Simulation summary

Within PBE+D3(BJ), ordered Mg0.5Cd0.5Se0.75Te0.25 in Cm (+2.4% biaxial strain in the (001) plane) is found to have a strain energy of 4.912 meV/atom and an average in-plane stress (tensile positive) of 1.147 GPa.

Within AM05, 2H-WS2 in P63/mmc (remark: doubtful: it includes the strain energy of another functional's geometry) is found to have an energy per atom referenced to the R-3m structure of -295.9 meV/atom.